| formula | system | functional | remark | result |
|---|---|---|---|---|
| hydroxylated monoclinic HfO2(001), with 7.6 bridging OH per nm² | Hf atom (bonded to 3 N and 2 C, and to 2 O of the surface) of intact adsorbed HfCp(NMe2)3, coverage 0.95 per nm² | r2SCAN+rVV10 | partly dissociated, with a bond stretched by over 18%; at best metastable, as a reacted form is lower | shortest Hf-N bond distance 2.04 Å; longest Hf–N bond length 2.25 Å; shortest Hf-C bond distance 2.55 Å; longest Hf–C bond length 2.73 Å; closest Hf–O contact distance to the surface 2.20 Å; longest Hf–O bond length to the surface 2.41 Å |
| α-cristobalite SiO2(101) with 4.9 single silanols per nm² | Hf atom (in C8H21HfN2S; bonded to 2 N and S, and to 2 O of the surface) of the adsorbed product of the step O-Hf(NEt2)3* + H2S → O-Hf(NEt2)2(SH)* + HNEt2 (earlier: Hf(NEt2)4 binds at O-H and loses NEt2 as HNEt2), coverage 0.61 per nm² | r2SCAN+rVV10 | the product may have lower forms | shortest Hf-N bond distance 2.01 Å; longest Hf–N bond length 2.03 Å; bond length d(Hf-S) 2.51 Å; closest Hf–O contact distance to the surface 1.98 Å; longest Hf–O bond length to the surface 2.47 Å; z − z(top heavy atom of the adsorbate-free surface) 1.4 Å |